We ran rev-vdW-DF2 on the band of the Si-O stretch of O bonded to Ru and Si (mixed with the bend of OH bonded to Ru and Si; one mode per cell) at the reacting site after the step O-Ru(EtCp)* + N2H4 → O-Ru(NHNH2)* + EtCpH (earlier: Ru(EtCp)(dmpd) binds at O-H and loses dmpd as Hdmpd; dmpd = 2,4-dimethylpentadienyl) on α-cristobalite SiO2(101) with 4.9 single silanols per nm² (1.6 nm² cell) (remark: the product may have lower forms) and found that its d_avg of the bonds involved in the stretching mode is 1.601 Å.